Computed values

triclinic Cu4Ge2Te3Se3 [P1, #1]
functional: r2SCAN50
energy at which optical absorption first reaches 10 per micrometre: 3.363 eV
optical reflectivity at a wavelength of 589 nm: 24.70 %
real part of the complex refractive index at 589 nm: 2.976
extinction coefficient at 589 nm: 0.000
real part of the complex refractive index at 193 nm: 2.709
extinction coefficient at 193 nm: 1.590

tetragonal Ga4N3P [I-42m, #121], neutral N vacancy (site 2 of 2), relative to the pure elements, supercell of 32 atoms
functional: SevenNet-0 (machine-learned potential)
defect formation enthalpy ΔHf: 1.34 eV

orthorhombic YbPdPt4 [Cmmm, #65]
functional: r²SCAN
V/N: 17.9 Å³ per atom

orthorhombic PtAu3(110) surface [Pmmm, #47], 9.3 Å thick film
functional: r2SCAN+SOC
N(E) within ~0.2 eV of EF: 0.412 states/eV per atom

delafossite PdCoO2 [R-3m], Hf substituting for Co, 1 in 7
functional: rMS-RPBEl
N(E) within ~0.4 eV of EF: 0.325 states/eV per atom

tetragonal Al2Se2Te [I4_1md, #109], As on the Se site, 1-in-16 replacement
functional: PBEsol
remark: doubtful: the moment doesn't fit the electron count, so bands are partly filled on this k-mesh
net magnetic moment of the simulation cell (spin only): 0.506 Bohr magnetons
highest spin moment of any atom: 0.113 Bohr magnetons

tetragonal Ta8Pd(100) surface [I4/mmm, #139], 14.4 Å thick film
functional: PBEsol
calculated band gap Eg: 0.00 eV

monoclinic YPt2Pd3 [C2/m, #12], Ir on the Pt site (next to 6 Pd and 6 Pt), 1-in-12 replacement
functional: PBEsol
substitutional energy: 0.41 eV